DFT results

We ran MEAM (force field) on Fe5Ni (space group C2/m) (+2.4% uniaxial strain along [010]) and found that its volume is 11.7 Å³ per atom.